Task: estimate the HSE06 on r²SCAN geometries result for an In atom (with a share of the trapped electrons; neighbours O at 2.14, 2.16, 2.17 and 2.18 Å; nearest metal In at 3.05 Å; 5.47 Å from the defect) at interstitial H (charge -1; as a hydroxyl; nearest metals In at 2.6 Å, In at 2.7 Å, In at 2.7 Å, In at 3.0 Å and In at 3.1 Å) in amorphous In-Zn oxide (In:Zn = 5:1) (remark: such values missed their lab check, which had only other elements; a learned potential made the glass; it may ionize in a larger cell; metals trap two of the electrons, and in HSE06 such forms are almost never as stable as charge +1; includes a lasting rearrangement of the glass).
Answer: ¹¹⁵In quadrupolar coupling constant C_Q -89 MHz and EFG asymmetry parameter η 0.47

Task: estimate the HSE06 on r²SCAN geometries result for an In atom (bonded to 6 O; 3.81 Å from the defect) at interstitial H (charge -1; as H on metal; nearest metals Zn at 1.7 Å, In at 1.9 Å, Zn at 2.8 Å, Zn at 3.0 Å and Zn at 3.4 Å) in indium zinc oxide (amorphous, 2 In per 1 Zn) (remark: such values missed their lab check, which had only other elements; a learned potential made the glass; usually not the lowest form at this charge; includes a lasting rearrangement of the glass).
Answer: ¹¹⁵In quadrupolar coupling constant C_Q -178 MHz